DFT results

crystal & case & theory & remark & result \\
\hline
reaction [Al(H2O)6]³⁺ + H3SiO4⁻ ⇌ [Al(H3SiO4)(H2O)5]²⁺ + H2O in aqueous solution & ligand, in any protonation state: silicate & ωB97M-V/C-PCM//B3LYP-D4 with no outer waters & the same calculation in ωB97M-V/SMD missed its lab check & log10 K_assoc at T = 25 °C 30.3 \\
monoclinic zirconium oxide & chromium substitutional on zirconium (CrZr), net spin 2 μB at charge 0 and 3 μB at charge -1 & HSE06 & such energies were too low in their lab check & vertical luminescence energy for conduction-band electron capture, initial defect charge 0 2.42 eV; vertical photoionisation energy for electron release from charge state -1 4.84 eV \\
zb-AlN:Zr with Zr on 12.5% of cation sites and compensating cation vacancies on 4.17% & stress-free, one quasi-random Al40Zr6N48 cell & HSE06 on r²SCAN+rVV10 geometries & not checked against measurements & VBM relative to wurtzite, aligned at the anions 0.40 eV; shift of the conduction band minimum from its wurtzite-phase value, referenced to the anions -0.48 eV \\
a-InGaZnO4 at a low density of 5.53 g/cm³ & O atom (bonded to 2 In, 1 Ga and 1 Zn; 3.98 Å from the defect) at an O vacancy (charge +2; the missing O was bonded to 3 In and 1 Ga; nearest metals Ga at 2.1 Å, In at 2.4 Å, In at 2.4 Å, In at 2.6 Å and In at 3.1 Å) & r2SCAN & such values missed their lab check; a learned potential made the glass & ¹⁷O quadrupolar coupling constant C_Q 2.69 MHz; electric-field-gradient (EFG) asymmetry η 0.60 \\